1. ZrSi (F-43m): optPBE-vdW relative energy E_rel (reference: Cmcm structure) 1235 meV per atom
2. cubic NbSi (Fm-3m, #225): WC (remark: doubtful: it includes the strain energy of another functional's geometry) relative energy E_rel (reference: Cmcm structure) 365.6 meV per atom
3. orthorhombic ZrSi2 (Cmmm, #65): LDA (remark: doubtful: it includes the strain energy of another functional's geometry) relative energy E_rel (reference: Cmcm structure) 103.8 meV per atom
4. cubic HfSi (F-43m, #216): SevenNet-l3i5 (machine-learned potential) relative energy E_rel (reference: Cmcm structure) 1470 meV per atom